Computed values

FrZnI3 [#36] by DFT-PBEsol => hole eff. mass (directional harmonic avg.) 0.664 m0, arithmetic mean of the Voigt and Reuss shear moduli 4.33 GPa, VRH Young's modulus 11.02 GPa, VRH Poisson's ratio 0.271, polycrystalline longitudinal sound velocity 1.625 km/s
MgZn3STe3 [#6] by DFT-HSE06 => hole eff. mass (directional harmonic avg.) 0.301 m0
Na4Y2ScInSe8 [#12] by DFT-r2SCAN => hole eff. mass (directional harmonic avg.) 0.432 m0, enthalpy of mixing ΔH_mix from the P2/m end members Na2YScSe4 and Na2YInSe4 4.186 meV atom⁻¹
FePSe [#14] by DFT-r2SCAN (remark: doubtful: the gap is so narrow that the bands may be inverted) => hole eff. mass (directional harmonic avg.) 1.074 m0
Cr2Ga2SeS5 [#8] by rev-vdW-DF2 => hole eff. mass (directional harmonic avg.) 1.788 m0, maximum spin magnetic moment on a single atom 2.875 μB, enthalpy of mixing ΔH_mix from the Cmc21 end members CrGaSe3 and CrGaS3 4.638 meV atom⁻¹
diphosphorus trisulfide (P2S3) [#62] by rev-vdW-DF2 => hole eff. mass (directional harmonic avg.) 0.639 m0
strontium iron niobate (Sr2FeNbO6) [#14] by DFT-r2SCAN (remark: not the ground state; doubtful) => hole eff. mass (directional harmonic avg.) 0.693 m0
Tl2Cu2ZrS4 [C2/m] by r2SCAN+SOC (remark: doubtful) => hole eff. mass (directional harmonic avg.) 0.986 m0
AlGa3Ge4Se4 [#6] by TASK => hole eff. mass (directional harmonic avg.) 0.234 m0
Tl4NiPtBr8 [#139] by DFT-PBEsol (remark: doubtful) => hole eff. mass (directional harmonic avg.) 1.366 m0
Zr2TiSnO8 [C222] by v2-sregTM (remark: doubtful) => hole eff. mass (directional harmonic avg.) 6.161 m0
Ta3TeI7 [P63mc] by optB88-vdW => hole eff. mass (directional harmonic avg.) 4.710 m0
KLiAgVO4 [#82] by LAK (remark: doubtful) => hole eff. mass (directional harmonic avg.) 5.178 m0
Mg7HgS2Te6 [#6] by HLE16 => hole eff. mass (directional harmonic avg.) 0.614 m0
Bi4MoWO12 [#8] by DFT-r2SCAN (remark: doubtful) => hole eff. mass (directional harmonic avg.) 2.061 m0
GaAlS3 [#36], 2D sheet, 1 layer by DFT (LDA) => hole eff. mass (directional harmonic avg.) 3.221 m0
Ca5S4Se [#12] by DFT-r2SCAN => hole eff. mass (directional harmonic avg.) 0.563 m0
Cs2SrGe2Se4 [C2/m] by revTPSS => hole eff. mass (directional harmonic avg.) 0.566 m0
Ga5Sb3Se3 [#25] by mTASK => hole eff. mass (directional harmonic avg.) 0.196 m0
CsRbBr2F12 [#166] by DFT-HSE06 (remark: doubtful) => hole eff. mass (directional harmonic avg.) 7.157 m0
scandium vanadate (ScVO4) [#13] by r2SCAN+rVV10 => hole eff. mass (directional harmonic avg.) 1.421 m0
Ag3AuSn2Ti2Te8 [C2] by DFT-r2SCAN (remark: doubtful: the gap is so narrow that the bands may be inverted) => hole eff. mass (directional harmonic avg.) 0.227 m0
Cs2ZnSnTe2Se2 [C2] by DFT (LDA) => hole eff. mass (directional harmonic avg.) 0.496 m0, arithmetic mean of the Voigt and Reuss shear moduli 11.52 GPa, VRH Young's modulus 29.76 GPa, Γ-point frequency of the computational cell's topmost phonon branch 226.6 cm⁻¹, enthalpy of mixing ΔH_mix from the I-42m end members Cs2ZnSnTe4 and Cs2ZnSnSe4 16.20 meV atom⁻¹, VRH Poisson's ratio 0.292
SrMgO2 [#152] by HSEsol => hole eff. mass (directional harmonic avg.) 3.027 m0, arithmetic mean of the Voigt and Reuss shear moduli 42.61 GPa, VRH Young's modulus 111.8 GPa, elastic stiffness c11 165.8 GPa, elastic stiffness c12 84.03 GPa, elastic stiffness c13 61.36 GPa
Sn5SiN8 [R-3m] by DFT (LDA) => hole eff. mass (directional harmonic avg.) 0.799 m0
ZnIn2SeS3 [#8] by DFT-PBEsol => hole eff. mass (directional harmonic avg.) 0.369 m0, arithmetic mean of the Voigt and Reuss shear moduli 21.95 GPa, VRH Young's modulus 56.08 GPa, Γ-point frequency of the computational cell's topmost phonon branch 315.6 cm⁻¹, enthalpy of mixing ΔH_mix from the P-42m end members ZnIn2Se4 and ZnIn2S4 1.947 meV atom⁻¹, VRH Poisson's ratio 0.277
Cu2ZrSe3 [#11] by mBEEF (remark: doubtful) => hole eff. mass (directional harmonic avg.) 0.799 m0
CaMgP2Te3Se3 [P1] by rev-vdW-DF2 (remark: doubtful) => hole eff. mass (directional harmonic avg.) 0.750 m0
Cs2AcYTe4 [#44] by DFT-r2SCAN => hole eff. mass (directional harmonic avg.) 0.619 m0, enthalpy of mixing ΔH_mix from the P63/mmc end members CsAcTe2 and CsYTe2 15.49 meV atom⁻¹
Li2PtBr6 [#162] by r2SCAN+rVV10 => hole eff. mass (directional harmonic avg.) 1.711 m0
2H-tin disulfide [#164], 2D sheet, 5 layers by rev-vdW-DF2 => hole eff. mass (directional harmonic avg.) 2.001 m0
BiSbOS2 [Cm] by DFT-r2SCAN (remark: doubtful) => hole eff. mass (directional harmonic avg.) 0.940 m0